Simulation summary

r²SCAN+rVV10 run on C28H12F4N4O2S2 (space group P-1) finished: valence-band separation Ev1 − Ev2 = 0.18 eV